Simulation summary

Compound	Symmetry	Method	Remark	Result
LaCoNiAs2	F222	MACE-MPA-0 (machine-learned potential)	-	atomic volume 17.3 A^3/atom
MoPtS2Te2	P3m1	MVS	-	D(E) averaged from about 0.2 eV below to about 0.2 eV above EF 0.507 states/eV per atom; spin polarisation near the Fermi level 63.42 %; largest local spin magnetic moment μ_spin 2.233 μB
CaPbS2	R-3m	AFQMC	-	E_coh 4.332 eV per atom
GaAl5N5P	P3m1	PBEsol	-	min. optical phonon freq. at Γ (imag. as negative) 55.09 cm-1
NiZrO3	R-3	PBEsol	-	θD from elastic constants 479.9 K
AlBAsSb	R3m	PBEsol	without LO-TO splitting	maximum zone-center phonon frequency (no LO-TO splitting) 538 cm-1
InBi	P4/nmm	rVV10	doubtful	Fermi velocity averaged over the Fermi surface 6.227 10⁵ m/s
HgInPTe	R3m	LDA	-	atomic volume 29.0 A^3/atom
InAl2AsP2	P3m1	PET-MAD-S 1.6 (machine-learned potential)	-	min. optical phonon freq. at Γ (imag. as negative) 57.01 cm-1
Mo2CoP	Amm2	HISS	-	calculated energy band gap 0.00 eV
CaPtSiN	P4/nmm	r2SCAN	-	atomic volume 15.9 A^3/atom
Ir2NiCoAl4	Cmmm	MACE-MPA-0 (machine-learned potential)	-	modulus of rigidity (Hill average) 101.4 GPa; Young's modulus (Voigt–Reuss–Hill average) 262.6 GPa; isotropic Poisson ratio (VRH) 0.295; longitudinal wave speed cL in a polycrystal 5.935 km s⁻¹; aggregate shear-wave velocity VS 3.202 km s⁻¹; θD from elastic constants 454.9 K